α-Al2O3 in R-3c, C on Al's site next to F on O's site, charge +3, spin 1/2, about C1 symmetry, nucleus: O with 3 Al at 1.80 to 1.85 Å, 2.65 Å from the atom with the most spin / HSE06 / isotropic hyperfine interaction with the oxygen-17 nucleus: -6.30 MHz / A_dip(¹⁷O) (A∥ = A_iso + 2A_dip): -5.11 MHz / nuclear quadrupole coupling constant of ¹⁷O: 3.81 MHz / asymmetry parameter of the electric-field-gradient (EFG) tensor: 0.34 / atomic spin population (Voronoi partitioning): 0.027 electrons / s-orbital spin population in the atom's PAW sphere: 0.001 electrons
argutite (GeO2), manganese replacing germanium, charge -1, spin 2, about D2h symmetry, nucleus: O with 3 Ge at 1.84 to 1.90 Å, 4.4 Å from the atom with the most spin, mean of 2 alike / r2SCAN on HSE06 geometries (remark: in a test radical the isotropic part was over 25% off the all-electron value) / isotropic hyperfine interaction with the oxygen-17 nucleus: -4.97 MHz / A_dip(¹⁷O) (A∥ = A_iso + 2A_dip): -0.22 MHz